Simulation summary

PBEsol on rescaled r²SCAN geometries predicts that Cl bound to a monovacancy in palladium [Fm-3m, No. 225] (Cl neighboring 12 Pd, incl. vacancy formation, μ_Cl from Cl2(g)) (remark: not checked against measurements; run without spin, though r2SCAN would give the crystal moments) has a solution energy E_sol excluding zero-point energy of 1.35 eV and a zero-point-corrected dissolution energy (zero-point term from r²SCAN) of 1.36 eV.